Simulation summary

EuZrO2Cl2 (P4mm) was studied in r2SCAN meta-GGA, where its total magnetic moment per atom equals 1.16 Bohr magnetons per atom.
α-GeTe (R3m) (-1.6% biaxial strain in the (0001) plane) was studied in DFT (PBE), where its wavenumber of the lowest-lying optical phonon at the Brillouin zone centre (negative if imaginary) equals 105.4 1/cm.
Within DFT-LDA, MoRu5 (Cm) is found to have a N(E) within ~0.2 eV of EF of 0.824 states/eV per atom.
VSi5C6 (P-4m2) was studied in PW91, where its N(E) within ~0.4 eV of EF equals 0.203 states/eV per atom.
Cd2TeSe (P-4m2) (-1.2% (110) biaxial strain) was studied in DFT (PBEsol), where its hole effective mass (harmonic mean over directions) equals 0.121 m0, its strain energy per atom equals 1.394 meV per atom and its average in-plane stress (σxx + σyy)/2 (tensile > 0) equals -0.519 GPa.
Within DFT (PBE), L12 AuAg3 (Pm-3m) (remark: doubtful) is found to have an average Fermi velocity of 10.64 10⁵ m/s.
BaSb2 (Cmmm) was studied in PET-OMat-S (machine-learned potential), where its E_form equals -0.63 eV/atom.
Ge9Si7 (P3m1) was studied in HSE03 (remark: doubtful: the step to a band edge, which was taken from another method's bands, may not hold here), where its calculated lowest direct bandgap equals 0.818 eV.
Within SevenNet-l3i5 (machine-learned potential), ZrNbTi2O8 (C222) is found to have a cell volume per atom of 13.1 A^3/atom.
SiSn (P6_3mc) was studied in DFT (PBEsol) (remark: doubtful: it includes the strain energy of another functional's geometry), where its energy relative to the R-3m phase equals -71.35 meV per atom.
GeSc2Se2Te2 (I-4m2) was studied in PET-MAD-S 1.6 (machine-learned potential), where its cell volume per atom equals 26.8 A^3/atom.
Within GW (G₀W₀@PBE), ZrNF (F-43m) (-1% strain applied along the [001] axis) is found to have a calculated lowest direct bandgap of 4.897 eV.
PtAl4 (Ccce) was studied in PET-OMat-S (machine-learned potential), where its cell volume per atom equals 17.8 A^3/atom.
PbSn4Se5 (I4/mmm) (+1.6% biaxial strain in the (001) plane, other dimensions held) was studied in DFT (PBEsol), where its strain energy per atom equals 6.123 meV per atom and its average in-plane stress (σxx + σyy)/2 (tensile > 0) equals 2.235 GPa.
Nb4VC2N3 (P-6m2) (-0.75% strain applied along the [11-20] axis) was studied in PBE+SOC, where its N(E) within ~0.2 eV of EF equals 0.485 states/eV per atom.
Within PET-OMAD-S+D3(BJ) (machine-learned potential), HfPtSi (F-43m) is found to have a compression modulus of 194 GPa.
Ru2PtNi (Cmmm) was studied in r2SCAN meta-GGA, where its N(E) within ~0.2 eV of EF equals 1.456 states/eV per atom and its average Fermi velocity equals 3.666 10⁵ m/s.
Within DFT-LDA, SnSi4C5 (R3m) (+2% (10-10) biaxial strain) is found to have a cell volume per atom of 11.6 A^3/atom.
Within DFT (PBEsol), CSiO4 (F-43m) is found to have an E_form of -1.77 eV/atom.
Within DFT (PBE), a sheet of SnPtS2Se2 (in-plane εxx = εyy = +2.4%) is found to have an EA of 4.80 eV.
Within r2SCAN meta-GGA, TiNb2N3 (C2/c) is found to have a N(E) within ~0.4 eV of EF of 0.373 states/eV per atom and a configurational energy (C2/m ordering taken as zero) of 5.171 meV per atom.
MgSnO2 (P21/m) (+3.6% shear strain between [001] and [010]) was studied in PBE+D3, where its calculated E_gap equals 1.72 eV.
1T-HfSe2 (P-3m1) was studied in r²SCAN+rVV10, where its cell volume per atom equals 25.2 A^3/atom.
glaserite-type K3NaSe2O8 (+3% strain applied along the [1-100] axis) was studied in r2SCAN meta-GGA (remark: doubtful: two programs disagree under PBEsol), where its hole effective mass (harmonic mean over directions) equals 4.736 m0.
Mo3TaS8 (P-6m2) was studied in r2SCAN meta-GGA (remark: doubtful), where its N(E) within ~0.4 eV of EF equals 0.167 states/eV per atom.
Within DFT (PBE), InP (P6_3/mmc) is found to have a mass per unit volume of 5.600 g/cm³, an avg. NN distance rNN of 2.787 angstrom, a lattice parameter a of 3.881 angstrom, a unit-cell parameter c of 6.627 angstrom and a minimum In–neighbor distance d_min of 2.787 angstrom. As measured, InP (F-43m) has a density of 4.81 g/cm³.
monoclinic TaTe2 (C2/m) (-1.5% (001) biaxial strain) was studied in r²SCAN+D3(BJ), where its N(E) within ~0.2 eV of EF equals 0.333 states/eV per atom, its strain energy per atom equals 3.915 meV per atom and its average in-plane stress (σxx + σyy)/2 (tensile > 0) equals -1.619 GPa.
PbZnSSe (P3m1) was studied in HSE06@PBE (remark: doubtful: the step to a band edge, which was taken from another method's bands, may not hold here), where its calculated lowest direct bandgap equals 0.620 eV.
Within DFT-LDA, KBe2BO3H2 (R32) is found to have a hole effective mass (harmonic mean over directions) of 2.041 m0.
HfSn3S7Se (P3m1) (external pressure of 4.5 GPa) was studied in PBE+D3(BJ), where its volumetric strain equals -9.428 %.
SnWSe4 (P2/m) was studied in vdW-DF-cx, where its E_form equals -0.30 eV/atom.
Within DFT-LDA, Al2B4N5P (P3m1) is found to have a N(E) within ~0.4 eV of EF of 0.197 states/eV per atom.